Calculated properties

Task: estimate the DFT (r2SCAN) result for a (100)-oriented surface of CsAlCl4 (cesium tetrachloroaluminate) (Pnma) (d_slab = 5.8 Å).
Answer: valence band maximum below the vacuum level 7.8 eV

Q: What does r²SCAN+rVV10 give for a (101)-oriented surface of Ruddlesden-Popper Sr3Fe2O6 (d_slab = 7.5 Å) (remark: not the ground state)?
A: The valence band maximum below the vacuum level is 3.6 eV.

Task: estimate the DFT-PBEsol result for a (100) slab of BaCdBiF (~9 Å thick, indexed on the ordered crystal's axes, outermost Bi replaced by As).
Answer: valence band maximum below the vacuum level 2.7 eV

Task: estimate the r²SCAN+D3(BJ) result for a freestanding sheet of TeO3 (tellurium trioxide) (C2/m) (1-layer).
Answer: valence band maximum below the vacuum level 9.6 eV

Task: estimate the hybrid DFT (HSE06) result for a (110)-oriented surface of Ra2CaWO6 (Fm-3m) (d_slab = 12.0 Å).
Answer: valence band maximum below the vacuum level 5.9 eV

Task: estimate the HISS+SOC result for a (100)-oriented surface of Al5P2As3 (C2) (d_slab = 17.7 Å).
Answer: valence band maximum below the vacuum level 5.5 eV

Q: What does TM give for a (001)-oriented surface of PbVO3Cl (Pnma) (d_slab = 10.7 Å)?
A: The valence band maximum below the vacuum level is 7.3 eV.

Task: estimate the HSE06@PBE result for a (001)-oriented surface of SnO2 (tin dioxide) (Fd-3m) (d_slab = 9.0 Å).
Answer: valence band maximum below the vacuum level 7.5 eV
When SnO2 (P42/mnm) is measured, the ionisation energy is 7.9 eV.